Calculated properties

Calculations on an H atom in an interstitial position near the boundary between orthorhombic Hf0.5Zr0.5O2(100) and amorphous Al2O3 (6.5 Å into the orthorhombic Hf0.5Zr0.5O2 from interface 1, bonded to 1 O at charge +1, bonded to 1 Hf + 1 Zr at charge -1, Fermi level at the VBM of orthorhombic Hf0.5Zr0.5O2, against H2 molecules) with DFT-HSE06 (remark: one site in one model; the H stays a proton, with its electrons on the stack's own atoms; not checked against measurements) yield a formation energy, charge state 0 of 2.54 eV.

Calculations on CHOH adsorbed on Ir(111) precovered with 7.8 Cl per nm² (1.03 nm² cell) with RPBE//rev-vdW-DF2 (remark: the same calculation in rev-vdW-DF2 missed its lab check on clean surfaces; the layer rearranges into a higher form than its reference, and a lower one may exist; the search may have missed a lower arrangement of the layer) yield a formation energy relative to CH4(g), H2O(g) and H2(g) of 2.02 eV and a coverage-induced change in adsorption energy from the clean surface (positive if weaker) of 0.47 eV.

With rev-vdW-DF2, we obtain for H adatom on Al/Ni-terminated NiAl(110) pre-dosed with N(CH3)2 at 4.3 nm⁻² (slab cell with a surface area of 0.94 nm²) (remark: this method missed its lab check on clean surfaces) a formation energy w.r.t. H2 gas of -0.41 eV and a coverage-induced change in adsorption energy from the clean surface (positive if weaker) of -0.10 eV.

Calculations on N on O's site in amorphous Ga-Zn oxide (Ga:Zn = 2:1) (at an O site originally bonded to Ga at 1.94 Å, Zn at 1.97 Å, Zn at 1.98 Å, Ga at 2.13 Å, Fermi level at the conduction band minimum, against ½N2 and ½O2) with HISS (remark: a learned potential made the glass; not checked against measurements, and a related check on crystals missed; one site in one model; includes a lasting rearrangement of the glass) yield a formation energy of the defect in the +1 charge state of 6.80 eV.

With rev-vdW-DF2, we obtain for N(CH3)2-precovered (3.7 nm⁻²), Si-terminated Mo3Si(110) with adsorbed SiH2Cl (slab cell with a surface area of 1.35 nm²) (remark: this method missed its lab check on clean surfaces; the layer rearranges into a higher form than its reference, and a lower one may exist; the search may have missed a lower arrangement of the layer) a formation energy relative to SiH4(g), HCl(g) and H2(g) of -1.66 eV and a coverage-induced change in adsorption energy from the clean surface (positive if weaker) of 0.32 eV.

With DFT-r2SCAN, we obtain for an O vacancy near the interface of Hf0.5Zr0.5O2/SiO2 on Si(001) (0.1 Å into the amorphous SiO2 from interface 2, the first interface of SiO2 with Hf0.5Zr0.5O2, at a site bonded to 1 Hf + 1 Si + 1 Zr, Fermi level at the VBM of Si, against O2 molecules) (remark: one site in one model; not checked against measurements) a formation energy, charge state +1 of 5.61 eV and a formation energy, charge state 0 of 6.35 eV.

Calculations on atomic H adsorbed on Si-terminated PtSi(011) (axes b < a < c) precovered with 5.1 F per nm² (1.58 nm² cell) with r2SCAN+rVV10//rev-vdW-DF2 (remark: the same calculation in rev-vdW-DF2 missed its lab check on clean surfaces) yield a formation energy w.r.t. H2 gas of 0.03 eV and a coverage-induced change in adsorption energy from the clean surface (positive if weaker) of 0.85 eV.

With r2SCAN+rVV10//rev-vdW-DF2, we obtain for SiH3SiH2 on Si-terminated NbSi2(10-12) with 5.2 I atoms per nm² preadsorbed (slab cell with a surface area of 1.53 nm²) (remark: the same calculation in rev-vdW-DF2 missed its lab check on clean surfaces; the layer rearranges into a higher form than its reference, and a lower one may exist) a formation energy (reference species: SiH4(g), H2(g)) of -0.71 eV.

With HISS, we obtain for interstitial hydrogen close to the interface of a-HfO2 on 1L WSe2 (5.6 Å into the amorphous HfO2 from interface 2, bonded to 1 O at charge +1, bonded to 3 Hf at charge -1, Fermi level at the VBM of monolayer WSe2, against H2 molecules) (remark: one site in one model; not checked against measurements) a formation energy, charge state +1 of -1.00 eV, a formation energy, charge state 0 of 2.65 eV and a formation energy, charge state -1 of 2.52 eV.

Calculations on Cu(CH3C(O)CHC(CH2)O) adsorbed on Al/Cu-terminated η2-CuAl(001) (axes b < c < a) with rev-vdW-DF2 (remark: this method missed its lab check) yield an energy of formation from Cu(s), CH4(g), H2O(g) and H2(g) of 3.37 eV.

With r2SCAN+rVV10//rev-vdW-DF2, we obtain for SiHI2 on Si-terminated TaSi2(10-12) with 11.8 preadsorbed Si atoms per nm² (slab cell with a surface area of 1.53 nm²) (remark: the same calculation in rev-vdW-DF2 missed its lab check on clean surfaces) a formation energy relative to HI(g), SiH4(g) and H2(g) of -2.70 eV.

With RPBE//rev-vdW-DF2, we obtain for CH2C(ads) on Rh(100) (remark: the same calculation in rev-vdW-DF2 missed its lab check) a formation energy (reference species: CH4(g), H2(g)) of 2.18 eV.